Simulation summary

* SiO$_2$(101) (α-cristobalite, 4.9 single silanols/nm²), band of the rock of CH3 bonded to Si (mixed with the antisymmetric Si-C stretch of CH3 bonded to Si; the 3rd highest in wavenumber of 3 such; 2 modes per cell) at the reacting site before the step O-SiMe3* + HfCl4 → O-HfCl3* + SiMe3Cl (earlier: SiMe3(NMe2) binds at O-H and loses NMe2 as HNMe2), 1.6 nm² supercell: rev-vdW-DF2 (remark: not checked against measurements; less sure, as it couples to atoms that were held) IR intensity per cell with the field normal to the surface 0.4 km/mol